Calculated properties

Hf6Ti6AlIn3 in Fmm2 | PET-OMAD-S (machine-learned potential) | transverse acoustic velocity vT in polycrystalline form 2.172 km/s | Debye temperature derived from elastic moduli 270.6 K